Within r²SCAN, Mg3LaAs3 (space group R3m) is found to have a net magnetic moment μ of 0.00 μB/atom. Ag2ScInS4 (space group P3m1) was studied in r2SCAN+rVV10, where its net magnetic moment μ equals 0.00 μB/atom. Mg3SiSe4I2 (space group Pnma) was studied in r²SCAN, where its net magnetic moment μ equals 0.00 μB/atom. Within r²SCAN, PdMgHoH (space group P-62m) (remark: 4f moments left out) is found to have a net magnetic moment μ of 0.00 μB/atom. NpThF9 (space group P422) was studied in r²SCAN (remark: the magnetic order is undecided), where its net magnetic moment μ equals 0.18 μB/atom. Within r²SCAN, CrMg3N4 (space group Pnma) is found to have a net magnetic moment μ of 0.00 μB/atom. Within r²SCAN, La2NiOsI (space group P-6m2) is found to have a net magnetic moment μ of 0.08 μB/atom. Ga2Ni2O5 (space group C2/m) was studied in r2SCAN+U, where its net magnetic moment μ equals 0.00 μB/atom.